Calculated properties

PbHfN2O8 (P-3); DD-r2SCANH; computed VBM–CBM gap: 6.41 eV